First-principles data

formula; symmetry; case; theory; remark; result
NaAlO2; I-42d; -; r²SCAN+rVV10; -; incompressibility 86 GPa
orthorhombic YRhTiO5; Pbam, #55; -; r2SCAN; -; volume per atom 11.3 Å³ per atom
triclinic NO2; P1, #1; (100) facet; r²SCAN+rVV10; may be polar; specific surface energy 0.31 J m-2
BaSiBi; P1; -; r2SCAN; -; volume per atom 37.8 Å³ per atom